Computed values

a wurtzite Al₀.₆₇Sc₀.₃₃N(0001) capacitor with Hf(0001) electrodes under short-circuit boundary conditions (8 cation planes thick, ordered alloy with zigzag chains of the rarer cation, hcp Hf strained to fit the film, single domain, at the interface that the polarization points away from) was studied in r²SCAN+rVV10 (remark: not checked against measurements; an interface reacted), where its surface density of contacts between the film's Sc and the electrode's Hf equals 10.9 per nm², its shortest Sc(film)–Hf(electrode) distance equals 3.00 Å and its average Sc–Hf contact length (Sc in the film, Hf in the electrode) equals 3.02 Å.